revTPSS predicts that SiSn (space group P63/mmc) (remark: doubtful) has an average Fermi velocity of 10.16 10⁵ m/s.
LDA predicts that CoNiGeSi (space group No. 99) has an average Fermi velocity of 3.429 10⁵ m/s.
LDA gives PtGeSeTe (space group No. 123) an average Fermi velocity of 9.541 10⁵ m/s.
PBEsol predicts that HfTiN2 (space group P-6m2) (+0.75% shear strain between [11-20] and [1-100]) (remark: doubtful) has an average Fermi velocity of 4.355 10⁵ m/s.